DFT results

[DFT-PBEsol] pyrite-type PbO₂, (110) slab, 7.6 Å film: surface energy per unit area = 0.97 J m⁻²
[SOGGA] Rb₂PdH₄ in I4/mmm, tetragonal, (100) slab, 12.0 Å film (remark: doubtful: it includes the strain energy of another functional's geometry): surface energy per unit area = 0.21 J m⁻²
[hybrid DFT (HSE06)] Ni₂Si in Pmmn, orthorhombic, (010) slab, 7.5 Å film (remark: doubtful: it includes the strain energy of another functional's geometry): surface energy per unit area = 2.08 J m⁻²
[DFT-PBEsol] NaSrAs in F-43m, cubic, (110) slab, 10.1 Å film: surface energy per unit area = 0.56 J m⁻²
[MS-PBEl] LaScIn in P4/nmm, tetragonal, (100) slab, 9.4 Å film (remark: doubtful: it includes the strain energy of another functional's geometry): surface energy per unit area = 0.99 J m⁻²
[DFT-PBEsol] tetrataenite (FeNi), (110) slab, 5.2 Å film: surface energy per unit area = 2.74 J m⁻²
[DFT-PBEsol] VTiSi₄ in F222, orthorhombic, (110) slab, 4.0 Å film: surface energy per unit area = 2.09 J m⁻²
[MACE-MPA-0 (machine-learned potential)] SrZrPd₂ in P4/mmm, tetragonal, (110) slab, 7.2 Å film: surface energy per unit area = 0.75 J m⁻²